Computed values

Compound & Symmetry & Case & Functional & Remark & Result \\
\hline
amorphous HfAl2O5 & - & one N2 molecule & rev-vdW-DF2 on r²SCAN+rVV10 geometries & not checked against measurements; a learned potential made the glass; for the intact gas, which may also react with the glass; in some cells counted from a lower form of the glass, or the gas is partly an ion, which semilocal DFT favours, or one of the path's saddles is unconfirmed, so the barrier may be too low, or a lower path may be missing, or the gas reacts beyond the saddle & diffusion energy barrier ΔE$_{diff}$ (top of the easiest pathway through the glass, with the lowest-energy site as zero), median value for 5 cells 3.68 eV \\
wet-etch step in which NH$_3$ in water breaks the Al-N bond of the AlN cluster model Al(OH)$_2$(H$_2$O)-NHAl(OH)$_2$(H$_2$O) & - & 1 M etchant, 3 more waters treated explicitly, bond from the metal to the incoming group forms first & PBE0-D3(BJ)/SMD//B3LYP-D4 & this method missed its lab check; the change with temperature is unreliable; the metal has fewer neighbors than in many solids, so may react far more easily than its film; the metal may hold too few waters; ωB97M-V's barriers on metals are below measured ones; forms with a further bridge, which can be much lower, were left out & log10 k (Eyring, per bond, k in s⁻¹, 80 °C, 1 M etchant) 3.2 \\
surface step BHOC(CH$_3$)(CHC(CH$_3$)(O))* → BOC(CH$_3$)(CHC(CH$_3$)(O))* + H* on the Rh(100) surface & - & - & RPBE//rev-vdW-DF2 & a bond is so stretched that an adsorbate may be little more than its pieces & forward activation barrier from the adsorbed reactant 0.01 eV \\
SiO$_2$/4H-SiC stack with (0001) and (000-1) interfaces & - & Si atom (bonded to 3 O at 1.62 to 1.67 Å and 1 Si at 2.49 Å; 1.3 Å from the defect's centre; 4.6 Å into the amorphous SiO2 from the interface at the C face (000-1) of 4H-SiC) at an O vacancy (charge 0; 4.3 Å into the amorphous SiO2 from the interface at the C face (000-1) of 4H-SiC) in a stack & r²SCAN ΔSCF on HSE06 geometries & atoms' shifts narrowly missed their lab check; one small model of the interface; the frozen core made Si's shifts 12% too large in test molecules & Si 2p binding energy shift with respect to the same atom without the defect -0.67 eV \\
gaseous P(NEt2)2 & - & name: bis(diethylamido)phosphorus & ωB97M-V//ωB97X-D3(BJ) & not checked against measurements & adiabatic IE 5.21 eV \\
reaction Ti(N(CH3)2)2Cl2* → Ti(N(CH3)2)2Cl* + Cl* on Al-terminated Al3Ti(110) precovered with 17.1 H per nm² & - & surface cell area 1.4 nm² & optB88-vdW//rev-vdW-DF2 & the same calculation in rev-vdW-DF2 missed its lab check on clean surfaces' barriers; the layer rearranges into a higher form than its reference, and a lower one may exist; the barrier may be far too high, as the path may not begin at the reactant's lowest pose; the search may have missed a lower arrangement of the layer & forward activation barrier from the adsorbed reactant 0.55 eV \\
single Fe impurity atom in fluorosilicate glass (FSG) (SiOF) with 7% F & - & ground-state site in each structural model, averaged over models & PBEsol on r²SCAN geometries & not checked against measurements; the glass is a bond-switching model; inside a band & (3+/2+) level relative to the valence band maximum -1.13 eV \\
amorphous GeSe2 & - & reaction Ge-Se + HCl → Ge-Cl + H-Se of one molecule with one Ge-Se bond, at one 2.35 Å bond picked as typical, with the attacked Ge bonded to 4 Se, and the leaving Se to 2 Ge at an angle of 107° to the bond & r²SCAN+rVV10 & this method missed its lab check on reaction energies; a learned potential made the glass & reaction Gibbs energy at 25 °C and 1 bar partial pressure of each gas 0.85 eV; reaction Gibbs energy at 400 °C and 1 bar partial pressure of each gas 1.39 eV; reaction Gibbs energy at 900 °C and 1 bar partial pressure of each gas 2.07 eV \\
elementary step CHNC* + * → CH* + CN* on Pt(111) & - & - & rev-vdW-DF2 & this method missed its lab check & forward activation barrier from the adsorbed reactant 0.93 eV \\
amorphous indium gallium zinc oxide with an atomic ratio of In:Ga:Zn = 2:1:3 & - & In atom (bonded to 5 O at 2.05 to 2.20 Å), sample 6, generated by quenching, no defect introduced & r²SCAN & such values missed their lab check, which had only other elements; a learned potential made the glass & indium-115 quadrupolar coupling C_Q 207 MHz; η (EFG) 0.41 \\
O interstitial in low-density amorphous InGaZnO$_4$ (5.24 g/cm³) & - & at a site where it rests at charge 0 as a peroxide ion, with O bonded to Zn at 1.96 Å, Zn at 2.10 Å, In at 2.23 Å, and O bonded to Zn at 2.01 Å, In at 2.32 Å, Fermi level at the conduction band minimum, against ½O2 & HSE & a learned potential made the glass; not checked against measurements, and a related check on crystals missed; one site in one model; a lower form exists & formation energy at charge -2 -1.24 eV \\
zinc-blende InP & F-43m & N migration by the interstitial mechanism, path: the lowest for long-range travel, charge +1 & r²SCAN & a change of spin could lower the barrier; a rival form or path lies close; this method missed its lab check & ΔP$_{min}$, lowest principal value of the transition-state elastic dipole tensor less the orientational average of the ground-state one (P > 0 for expansion) -5.0 eV; ΔP$_2$ (ΔP$_1$ ≤ ΔP$_2$ ≤ ΔP$_3$), principal values of the saddle-point elastic dipole minus the orientation-averaged ground-state dipole, positive = expansive -2.4 eV; largest eigenvalue of ΔP$_{ij}$ = P$_{ij}$(saddle) − ⟨P$_{ij}$(ground state)⟩ averaged over orientations (positive for lattice expansion) 4.3 eV \\
amorphous In-Ga mixed oxide with a molar In-to-Ga ratio of 1:2 & - & O atom (neighbours Ga at 1.81 Å (which has 4 O), Ga at 1.83 Å (4 O), Ga at 2.04 Å (4 O); 2.42 Å from the defect) at an O vacancy holding two H (charge 0; as two H on metals; the missing O was bonded to 1 In and 2 Ga; nearest metals Ga at 2.0 Å, Ga at 2.2 Å, In at 2.3 Å, Ga at 2.8 Å and Ga at 3.5 Å) & HSE06 on r²SCAN geometries & such values missed their lab check; a learned potential made the glass & C_Q(¹⁷O) 6.09 MHz; η (EFG) 0.64 \\
dissociation of adsorbed AlI$_3$ into adsorbed AlI$_2$ and I on Al/Sc-terminated Al$_3$Sc(111) with 7.7 preadsorbed Br atoms per nm² & - & surface cell area 1.16 nm² & harmonic transition-state theory on RPBE//rev-vdW-DF2 & may be too fast, as any rise to the separated fragments isn't counted; the reactant is unbound in this method, so this means little & log10(k$_f$/s⁻¹) at 200 °C -4.2; log10(k$_f$/s⁻¹) at 300 °C -1.3; log10(k$_f$/s⁻¹) at 400 °C 0.7 \\
splitting of surface-bound NH$_3$ into surface-bound NH$_2$ and H on the ruthenium (10$\bar{1}$5) surface already carrying 1.8 cyclopentadienyl ligands per square nanometer & - & surface cell area 1.69 nm² & rev-vdW-DF2 & - & TS N···H distance (bond cleavage) 1.44 angstrom; imaginary frequency of the transition state (magnitude, rigid slab) 1234 cm^-1; q$_{Bader}$(ads) at the TS -0.23 e; ZPE correction to E$_a$,fwd -0.22 eV \\
polar o-Hf$_{0.5}$Zr$_{0.5}$O$_2$ co-doped on the cation sublattice with Si (3.12%) and Ce (3.12%) & - & fully relaxed, one Hf$_{15}$Zr$_{15}$SiCeO$_{64}$ SQS, uniform switching through the tetragonal P4_2/nmc structure & LDA & not checked against measurements; the tetragonal structure is distorted & switching barrier E$_b$ 34.7 meV per formula unit; relative energy of the reversed state (initial state = 0, dopants not redistributed) -3.9 meV per formula unit; ferroelectric polarization P$_s$ along c, half of the total reversal 2P_s 51.4 μC/cm² \\
an extra Bi atom in amorphous Ti35Al15N50 & - & relaxed from the largest voids, mean over sites & r²SCAN & not checked against measurements; a learned potential made the glass; the glass settled further at some sites & incorporation energy with respect to bulk Bi 1.86 eV \\
gaseous Si(SiCl3)Cl2 & - & name: dichloro(trichlorosilyl)silicon & G0W0@ωB97X-D3(BJ)//ωB97X-D3(BJ) & not checked against measurements & IE of occupied level 13, numbered from the top with degenerate levels merged 17.0 eV; IE of occupied level 14, numbered from the top with degenerate levels merged 18.4 eV; IE of occupied level 15, numbered from the top with degenerate levels merged 18.5 eV; IE of occupied level 16, numbered from the top with degenerate levels merged 25.6 eV; IE of occupied level 17, numbered from the top with degenerate levels merged 26.2 eV; IE of occupied level 18, numbered from the top with degenerate levels merged 26.7 eV \\
gaseous BCl2(NiPr2) & - & name: dichloro(diisopropylamino)borane & binary-encounter-Bethe (BEB) theory on Hartree-Fock orbitals with an ωB97M-V threshold & this method missed its lab check & maximum of the total ionization cross section σ$_{ion}$(E) for electron collisions 24.8 Å² \\
O-vacancy defect near the interface between HfO$_2$ and GaN(0001) & - & a-HfO$_2$/GaN(0001) Ga-face, interface 1, 0.8 Å into the a-HfO$_2$, site bonded to 1 Ga and 2 Hf & HSE & one site in one model; this method missed its lab check & isotropic 177Hf hyperfine parameter at the most spin-polarized atom in charge state -1 21.6 MHz \\
zinc-blende GaP & F-43m & N on P's site next to O on P's site, charge -1, atom: O with 3 Ga at 1.93 to 2.02 Å, part of the defect & HSE06 ΔSCF on r²SCAN geometries & such values missed their lab check; one k-point can split like atoms by about 0.3 eV & O 1s core-level binding energy shift relative to substitutional O on the P site in charge state +1 -1.11 eV \\
2H-aluminum nitride & - & Be$_{Al}$–Ti$_{Al}$ pair, charge state +1, Cs symmetry & RPBE at r²SCAN's lattice & - & average Be–N bond length over 2 bonds to the defect Be 1.707 angstrom \\
single Br atom inserted into amorphous Ti$_{35}$Si$_{22}$N$_{43}$ & - & single cell, lowest-energy site, Ti neighbors at 2.62, 2.72 and 2.74 Å, no ZPE & RPBE on rescaled r²SCAN geometries & not checked against measurements; a site's energy may be too low, if the glass itself settled; a most stable site has a host atom moved to another place, and a lower one may have been missed; a learned potential made the glass & ΔE$_{sol}$ per atom from Br$_2$(g) at the lowest-energy site -1.55 eV \\
reaction MoHCp(CO)3* → MoH(cyclo[CCHCHCHCH])(CO)3* + H* on Mo(110) precovered with 9.1 CO per nm² & - & surface cell area 1.75 nm² & optB88-vdW//rev-vdW-DF2 & the same calculation in rev-vdW-DF2 missed its lab check on clean surfaces' barriers; the barrier may be too high, as the path starts above the reactants' lowest state; a lower path, on which other bonds change too, may exist & forward activation barrier from the adsorbed reactant 2.97 eV \\